Simulation summary

Task: estimate the TASK result for an O-containing As vacancy near the interface of Al$_{2}$O$_{3}$ on an As-terminated In$_{0.5}$Ga$_{0.5}$As(001) surface (1.1 Å into the In0.5Ga0.5As from interface 1, the upper As-terminated (001) face of In0.5Ga0.5As against Al2O3) (remark: one site in one model; shallow levels aren't counted; includes a wider rearrangement of the stack).
Answer: q(E$_{F}$ = E$_{VBM}$), In$_{0.5}$Ga$_{0.5}$As 1 e and equilibrium charge state with E$_{F}$ at the conduction band edge of In$_{0.5}$Ga$_{0.5}$As -1 e